Mn4GeSe8 (F-43m, #216) was studied in r2SCAN (remark: metallic, and in good metals electrons carry most of the heat), where its B/G ratio equals 2.42, its speed of longitudinal sound waves equals 3.69 km/s, its speed of sound (transverse waves) equals 1.91 km/s, its average elastic wave velocity v_m equals 2.13 km/s, its Θ_D equals 225 K and its minimum lattice thermal conductivity equals 0.52 W/mK.